DFT results

Task: estimate the HSE06 result for O interstitial near the amorphous HfO$_2$/amorphous InGaZn$_4$O$_7$ interface (7.1 Å into the amorphous InGaZn4O7 from interface 1, bonded to 1 In + 1 O + 1 Zn at charge 0, bonded to 1 Ga + 1 In + 1 Zn at charge -2) (remark: one site in one model; the glass itself may hold the carrier; the defect moves or rebonds away from this site; not converged with the cell's size; this method missed its lab check).
Answer: 0/-2 trap level above the valence band edge of amorphous InGaZn$_4$O$_7$ 1.72 eV, separation between the amorphous InGaZn$_4$O$_7$ conduction-band edge and the 0/-2 trap level, E$_C$ − E$_t$ 0.76 eV, 0/-2 trap level above the valence band edge of amorphous HfO$_2$ 1.40 eV and separation between the amorphous HfO$_2$ conduction-band edge and the 0/-2 trap level, E$_C$ − E$_t$ 4.15 eV

Q: What does harmonic transition-state theory on optB88-vdW//rev-vdW-DF2 give for the reaction Mo(CH2CHCH2)Cp(CO)* → Mo(CH2CHCH2)(Cp)* + CO* on Mo(111) (remark: the same calculation in rev-vdW-DF2 missed its lab check on barriers; a lower minimum than the products' lies just after the saddle)?
A: The log₁₀(k_−1/s⁻¹), reverse step, per site with θ = 1 for each reacting adsorbate, T = 300 °C is 10.0.

Task: estimate the ωB97M-V/C-PCM//B3LYP-D4 result for the aqueous cleavage of the Si-Br bond of Si(SiH3)3-Br (a cluster model of silicon after a halogen's etch) by HO2⁻ (keeping its O-O bond) (3 further explicit waters, etchant at 1 mol/L, associative path) (remark: this method missed its lab check).
Answer: ΔG$_{RC}$ relative to isolated reactants (T = 25 °C) 27.5 kJ mol⁻¹, Gibbs free energy of the intermediate (adduct) relative to the separated reactants at 25 °C -14.6 kJ mol⁻¹, Gibbs free energy ΔG at 25 °C of the second transition state, in which the Si–Br bond breaks and H is transferred, referenced to infinitely separated reactants -4.8 kJ mol⁻¹ and relative Gibbs energy of the post-reaction complex (25 °C, separated reactants as zero) -87.3 kJ mol⁻¹

Q: What does rev-vdW-DF2 give for Ti(CH$_3$)Br$_3$ adsorbed at the Al-terminated γ-TiAl(110) surface?
A: The shortest Ti(adsorbate)–Ti(surface) bond length is 2.75 Å, the smallest bond length between Ti of the adsorbate and Al of the surface is 2.76 Å, the smallest bond length between Br of the adsorbate and Al of the surface is 2.50 Å, the smallest bond length between C of the adsorbate and Al of the surface is 2.15 Å, the longest Ti–Br bond in the adsorbed species is 2.65 Å and the r(Ti–C) within the adsorbate is 2.34 Å.

Q: What does r2SCAN+rVV10 give for NaCl-type AlN with hafnium substituting for 4.17% of the cations and carbon for 4.17% of the anions (stress-free, one quasi-random Al46Hf2C2N46 cell) (remark: not checked against measurements)?
A: The a is 4.075 Å.

Q: What does r2SCAN on HSE06 geometries give for a C dopant on an O site ($\mathrm{C_{O}}$) in hexagonal lanthanum sesquioxide (space group P$\bar{3}$m1, no. 164) (charge -1, spin 1/2, on the O site with 6 La at a mean 2.73 Å, about D3d symmetry, nucleus: C with 6 La at 2.73 to 2.74 Å, part of the defect and with the most spin) (remark: in a test radical the isotropic part was over 25% off the all-electron value)?
A: The ¹³C Fermi contact term a is 77.9 MHz and the ¹³C anisotropic hyperfine parameter b (A∥ = a + 2b) is 57.0 MHz.

Task: estimate the rev-vdW-DF2 result for an adlayer of Cp on Si-terminated TaSi2(10-12) (2.04 nm² cell) (remark: not checked against measurements; a forced packing, past saturation).
Answer: average formation energy per adsorbed species at 5.9 per square nanometre, relative to CH$_4$ and H$_2$ in the gas phase 6.33 eV

Q: What does RPBE on rescaled r2SCAN geometries give for an O interstitial ($\mathrm{O_{i}}$) in orthorhombic titanium monosilicide (space group Pnma, no. 62) (under 1 bar of O2, if no compound forms) (remark: not checked against measurements; beyond the dilute limit, so only a formal value)?
A: The log₁₀ c$_{eq}$ (dissolved O atoms per host atom, T = 100 °C) is 6.2, the log₁₀ c$_{eq}$ (dissolved O atoms per host atom, T = 400 °C) is 1.4 and the log₁₀ c$_{eq}$ (dissolved O atoms per host atom, T = 800 °C) is -0.8.

Q: What does scalar-relativistic r2SCAN give for an isolated pair of neutral N and S atoms (lowest electronic state found, relative to the separate atoms) (remark: not checked against measurements)?
A: The interaction energy at a separation of 0.35 Å is 785.9 eV, the interaction energy at a separation of 0.4 Å is 557.9 eV, the interaction energy at a separation of 0.45 Å is 408.6 eV, the interaction energy at a separation of 0.5 Å is 308.3 eV, the interaction energy at a separation of 0.6 Å is 188.9 eV and the interaction energy at a separation of 0.7 Å is 117.7 eV.

Task: estimate the PBEsol ΔSCF on r2SCAN+rVV10 geometries result for an N atom (in C8H19MoN2O; bonded to C and Mo) of the adsorbed product of the step O-Mo(NtBu)2(NMe2)* + H2O → O-Mo(NtBu)2(OH)* + HNMe2 (earlier: Mo(NtBu)2(NMe2)2 binds at O-H and loses NMe2 as HNMe2) on α-cristobalite SiO2(101) with 4.9 single silanols per nm² (coverage 0.61 per nm²) (remark: not checked against measurements; the product may have lower forms).
Answer: core-level N 1s binding-energy shift (relative to N bonded to C and Mo in gaseous Mo(NtBu)2(NMe2)2) 1.34 eV

Q: What does HSE06 on r2SCAN geometries give for hexagonal carborundum (space group P6$_3$mc, no. 186) (4H polytype, in compression along [10-10], other stresses relaxed) (remark: on a coarse k-mesh that may miss the band edges)?
A: The E$_g$ at σ$_{max}$(r2SCAN) is 0.00 eV.

Task: estimate the RPBE on r2SCAN geometries result for slip on (101) with slip vector [10$\bar{1}$] in tetragonal elemental tin (space group I4$_1$/amd, no. 141) (remark: not checked against measurements).
Answer: unstable stacking fault energy γ$_{usf}$ with relaxation only normal to the slip plane 244 mJ/m²

Task: estimate the r2SCAN result for an isolated 2.99 nm thick (0001) slab of hexagonal elemental ruthenium (space group P6$_3$/mmc, no. 194) (14 atomic layers, 300 K, current along [11-20], by projection on atomic spheres).
Answer: ballistic conductance projected onto layer 1 from the top, normalized to the total 9.3 %, ballistic conductance projected onto layer 2 from the top, normalized to the total 6.2 %, ballistic conductance projected onto layer 3 from the top, normalized to the total 6.8 %, ballistic conductance projected onto layer 4 from the top, normalized to the total 6.7 %, ballistic conductance projected onto layer 5 from the top, normalized to the total 7.1 % and ballistic conductance projected onto layer 6 from the top, normalized to the total 6.7 %

Task: estimate the LAK on r2SCAN geometries result for ZnO (P63mc) with Ga on 6.25% of the Zn sites (2.6×10²¹ cm⁻³) (periodic array of neutral dopants, at the undoped r2SCAN lattice, no spin-orbit coupling) (remark: the same calculation in HSE06 missed its lab check).
Answer: Burstein–Moss shift ΔE$_{BM}$ (undoped host, rigid bands, same electron concentration) 1.965 eV, Drude effective mass of the dopant-free host with as many conduction electrons, modelled with rigid bands 0.579 m₀ and unscreened plasma energy E$_p$ for an equal density of conduction electrons in the frozen band structure of the undoped crystal 2.51 eV

Task: estimate the HSE06-D3(BJ)//r2SCAN+rVV10 with a ωB97M-V cluster correction result for the reaction SiH2Cl* + H* → SiH2* + HCl(g) (elimination from an adsorbed fragment; the group's Cl leaves with the other site's H) at neighbouring atoms of two dimers in one row (Ge-SiH2Cl and Ge-H) on H/Ge(001)-(2×1), H-covered everywhere but the reaction site (2.56 nm² cell) (remark: not checked against measurements; the path's product lies well above the lowest).
Answer: reverse activation energy from the adsorbed products 0.08 eV and overall reaction barrier, maximum energy rise from any state to a subsequent state, including product desorption 3.14 eV

Q: What does HSE06 (relaxed in HSE06) give for a peroxo species hosting self-trapped holes (charge state +2) in amorphous In-Ga-Zn-O (cation composition 5:1:6) (on atoms within a few Å of an O site at the top of the valence band, originally bonded to Ga at 1.90 Å, Zn at 1.95 Å, Zn at 2.07 Å, In at 2.33 Å, Fermi level at the conduction band minimum, against the perfect film) (remark: a learned potential made the glass; not checked against measurements, and a related check on crystals missed; one site in one model)?
A: The formation energy of the defect in the +2 charge state is 2.83 eV.